Q: What does r2SCAN give for Be1 Ca1 Ge1 in I41md, No. 109?
A: The Δω = ω(compressed) − ω_0 of the highest Raman-active mode at 1% linear compression is 17.8 cm-1.

Q: What does r2SCAN give for Al4 B1 Cu1 Se8 in F-43m, No. 216?
A: The Δω = ω(compressed) − ω_0 of the highest Raman-active mode at 1% linear compression is 15.3 cm-1.

Task: estimate the r2SCAN result for Ni3Ge in P63/mmc.
Answer: Δω = ω(compressed) − ω_0 of the highest Raman-active mode at 1% linear compression 20.6 cm-1

Q: What does r2SCAN give for Ge3 Hf3 Mg2 in P63/mcm, No. 193?
A: The Δω = ω(compressed) − ω_0 of the highest Raman-active mode at 1% linear compression is 13.5 cm-1.

Q: What does r2SCAN give for Ca1 Ni2 Si2 in I4/mmm, No. 139?
A: The Δω = ω(compressed) − ω_0 of the highest Raman-active mode at 1% linear compression is 13.3 cm-1.